Computed values

Crystal, Method, Remark, "Substitution energy E_sub (Sc on the Ir site, elemental solid reference states) [eV]"
Al/Ir-terminated IrAl(110) with one Ir atom 4.4 Å below the surface replaced by Sc, r2SCAN+rVV10 on rescaled rev-vdW-DF2 geometries, the same calculation in rev-vdW-DF2 missed its lab check on pure metals, 1.55